With r2SCAN meta-GGA, we obtain for Sr2ThH8 [Immm, orthorhombic] a formation energy of -0.6 eV atom⁻¹.

With r2SCAN+rVV10, we obtain for Y4SiSbTe2 [P2/m, monoclinic] a formation energy of -1.4 eV atom⁻¹.

Calculations on WPd2 [I4/mmm, tetragonal] with r2SCAN meta-GGA yield a formation energy of 0.0 eV atom⁻¹.

Calculations on LaTcNiSi2 [I-4m2] with r2SCAN meta-GGA yield a formation energy of -0.7 eV atom⁻¹.